am-InGaZnO4, Ga atom (bonded to 5 O; to 4 O without the defect; 2.53 Å from the defect) (the lower in shift of 2 such) at interstitial H (charge -1; as a hydroxyl; nearest metals Ga at 2.5 Å, Ga at 2.5 Å, Ga at 2.8 Å, Ga at 2.9 Å and In at 3.0 Å)
functional: r2SCAN meta-GGA
remark: not checked against measurements; a learned potential made the glass; metals trap two of the electrons, and in HSE06 such forms are almost never as stable as charge +1; includes a lasting rearrangement of the glass; without the cell's charged background, about 0.2 eV higher per unit of positive charge; with the core hole its sign may differ
initial-state Ga 1s binding-energy shift (relative to its element's mean in the defect-free film): 0.00 eV
initial-state Ga 1s binding-energy shift (relative to the same atom without the defect): -0.47 eV

am-Ga2O3, Ga atom (bonded to 4 O; 3.78 Å from the defect) at an O vacancy (charge 0; the missing O was bonded to 3 Ga; nearest metals Ga at 1.6 Å, Ga at 1.6 Å, Ga at 3.0 Å, Ga at 3.1 Å and Ga at 3.8 Å)
functional: r2SCAN meta-GGA
remark: not checked against measurements; a learned potential made the glass; with the core hole its sign may differ
initial-state Ga 1s binding-energy shift (relative to its element's mean in the defect-free film): -0.08 eV
initial-state Ga 1s binding-energy shift (relative to the same atom without the defect): -0.27 eV